Computed values

Calculations on In3GaAl2AsP5 (Cm) with HSE06 yield a mixing energy relative to In3GaAl2As6 and In3GaAl2P6 in the Cm structure of 7.035 meV per atom.